Computed values

Crystal & Case & Functional & Remark & E$_{B}$ (positive = exothermic binding) from 4 atomic H, same charge 0 on both sides of the reaction [eV] & Binding energy w.r.t. 4 gas-phase H atoms (positive when bound), Fermi level at the valence band edge of Si$_{0.75}$Ge$_{0.25}$ [eV] & E$_{bind}$ (positive = bound) referenced to 4 H atoms in vacuum, E$_{F}$ = (E$_{VBM}$ + E$_{CBM}$)/2 of Si$_{0.75}$Ge$_{0.25}$ [eV] \\
\hline
near-interface V_Si-4H complex at SiO$_{2}$ on Si$_{0.75}$Ge$_{0.25}$(001) coherently strained to Si & Si$_{0.75}$Ge$_{0.25}$ side of interface 1, d = 3.5 Å & HISS & one site in one model; a nearby site is lower; a lower state of another sort isn't counted; includes a wider rearrangement of the stack; not checked against measurements & 12.55 & 12.55 & 12.55 \\